crystal  space group  theory  largest site-resolved magnetic moment [μ_B]  J<sub>s</sub> [T]  magnetic energy difference ΔE = E<sub>other</sub> − E<sub>FM</sub> (lowest-energy other order) [meV per magnetic atom]
HeCoF<sub>3</sub>  Cmmm  r²SCAN+U  3.13  0.00  -236